Computed values

At the r²SCAN+rVV10 level, the (110) facet of tetragonal MgSc2Ni in P4/mmm (9.0 Å film) shows a surface energy of 1.36 J/m2.
According to AM05, the (10-11) surface of KRuO3 in R-3m (4.5 Å film) (remark: doubtful: it includes the strain energy of another functional's geometry) has a surface energy of 0.47 J/m2.
According to LDA, the (010) surface of Sn5Se6 in C2/m (12.3 Å film) (remark: doubtful: it includes the strain energy of another functional's geometry) has a surface energy of 0.68 J/m2.
According to WC, the (110) facet of monoclinic Ru2Co2NiSi10 in C2/m (9.1 Å film) (remark: doubtful: it includes the strain energy of another functional's geometry) has a surface energy of 1.94 J/m2.
At the PBEsol level, the (11-20) facet of trigonal KCrOsO6 in P312 (5.1 Å film) (remark: not the ground state) shows a surface energy of -0.05 J/m2.
At the r²SCAN level, the (10-10) surface of NaN3 in R-3m (5.3 Å film) shows a surface energy of 0.49 J/m2.
According to LDA, the (11-20) surface of Sc4PdZnGa2 in R-3m (11.7 Å film) (remark: doubtful: it includes the strain energy of another functional's geometry) has a surface energy of 1.61 J/m2.
According to MACE-MPA-0 (machine-learned potential), the (001) facet of tetragonal Ta4WC5 in I4/mmm (11.0 Å film) has a surface energy of 1.97 J/m2.
According to HSE06, the (101) facet of tetragonal BaBe2N2 in I4/mcm (9.3 Å film) has a surface energy of 0.98 J/m2.
According to SevenNet-l3i5 (machine-learned potential), the (10-10) facet of trigonal MgLaNi2As2 in P-3m1 (10.7 Å film) has a surface energy of 0.99 J/m2.
According to r²SCAN, the (11-20) surface of Cr2ZnC in R-3m (7.0 Å film) has a surface energy of 1.79 J/m2.
At the PBEsol level, the (11-20) facet of rhombohedral MgSnF6 in R-3 (13.3 Å film) shows a surface energy of 0.69 J/m2.
At the r²SCAN level, the (100) facet of tetragonal CeNi2As2 in P4/nmm (8.3 Å film) shows a surface energy of 1.02 J/m2.
At the r²SCAN+SOC level, the (11-20) surface of Ag4Cu3Al in R3m (7.0 Å film) (remark: doubtful: it includes the strain energy of another functional's geometry) shows a surface energy of 1.11 J/m2.
According to HSE06, the (100) facet of orthorhombic La6ZnIn5 in Cmmm (8.2 Å film) (remark: doubtful: it includes the strain energy of another functional's geometry) has a surface energy of 0.88 J/m2.
According to HSEsol, the (100) surface of AgCu2Al in Pmmn (6.4 Å film) (remark: doubtful: it includes the strain energy of another functional's geometry) has a surface energy of 1.37 J/m2.